Computed values

[r2SCAN+rVV10] In1 Mo2 N5 Th1 (space group R3): formation energy = -0.80 eV per atom
[r²SCAN] Ga2 Mg3 N4 (space group C2/m): formation energy = -0.60 eV per atom
[r²SCAN] Mn9 Nb4 Sn5 Ta1 Ti1 (space group I-4): formation energy = -0.11 eV per atom
[r²SCAN] In2 Sn5 V3 (space group Amm2): formation energy = -0.06 eV per atom
[HSE] O4 Si1 V2 (space group Fd-3m): formation energy = -2.72 eV per atom
[r²SCAN] O14 Sb3 Y5 (space group P2_1/m), NM calculation: formation energy = -2.93 eV per atom
[r2SCAN+U] Ca1 Fe1 O12 P3 Sn1 (space group R3c): formation energy = -2.50 eV per atom
[r²SCAN] Cu1 In1 O1 (space group P4/nmm): formation energy = -0.78 eV per atom
[r²SCAN] Ag1 Cu2 In3 (space group P31m): formation energy = -0.03 eV per atom
[r²SCAN] Al1 Hf1 Ir1 (space group Pnma): formation energy = -1.03 eV per atom
[r²SCAN] Cs2 Fe1 H8 (space group I-42m): formation energy = -0.16 eV per atom
[r2SCAN+rVV10] Cu3 Ga2 P4 (space group Amm2): formation energy = -0.27 eV per atom
[r²SCAN] Al3 Co1 Cr4 (space group P4/mmm): formation energy = -0.21 eV per atom
[GGA-PBEsol] Co1 Si1 Sr1 (space group P4/nmm): formation energy = -0.52 eV per atom
[r²SCAN] KBa5Hf4OsTcO18 (space group P2/m): formation energy = -3.09 eV per atom
[r²SCAN] Cu3 Si3 Ti1 (space group Cmcm): formation energy = -0.25 eV per atom
[r²SCAN] Al4 Ge1 Hf1 Sb1 (space group Pmm2): formation energy = -0.18 eV per atom
[rev-vdW-DF2] Po1 Se1 Te1 (space group Pmn2_1): formation energy = 0.01 eV per atom
[r²SCAN] TcMn2B (space group Pnma): formation energy = -0.27 eV per atom
[r²SCAN] Al1 O6 Os1 Sr2 (space group Fm-3m): formation energy = -2.63 eV per atom
[r²SCAN] Ba3 Ga1 N4 Ti1 (space group C2/c): formation energy = -1.03 eV per atom
[GGA-PBEsol] Ge2 La2 Pt1 (space group I4_1md): formation energy = -0.98 eV per atom
[r²SCAN] YIn2N3 (space group P63mc): formation energy = -0.66 eV per atom
[r²SCAN] N2 Ti1 Y2 (space group Cm): formation energy = -1.56 eV per atom
[r²SCAN] GaB (space group Im-3): formation energy = 0.15 eV per atom
[r²SCAN] ScSiO3 (space group P-31m): formation energy = -3.16 eV per atom
[r²SCAN] B1 Ga1 Mn1 (space group Pmmn): formation energy = -0.26 eV per atom
[r²SCAN] In1 O3 W1 (space group P2_1/c): formation energy = -1.84 eV per atom
[r²SCAN] Ge3 Zr1 (space group Pmma): formation energy = -0.23 eV per atom
[r²SCAN] Ti2Mo3Al5 (space group Cmmm): formation energy = -0.23 eV per atom
[r2SCAN+rVV10] Bi1 Sc1 Te3 (space group P2_1/m): formation energy = -0.84 eV per atom
[r²SCAN] Pd9 Te8 (space group Fm-3m): formation energy = -0.28 eV per atom